First-principles data

[r2SCAN meta-GGA] tetrapotassium pyrophosphate in Amm2, #38: calculated smallest direct gap = 4.00 eV
[r2SCAN meta-GGA] Mg₃(BO₃)F₃ in P6₃/m, #176: theoretical density = 3.02 g/cm^3, decomposition energy ΔEd (compound minus competing phases) = -21 meV atom⁻¹, E_coh per atom = 5.59 eV per atom; vs expt.: density = 2.96 g/cm³ (nocerine)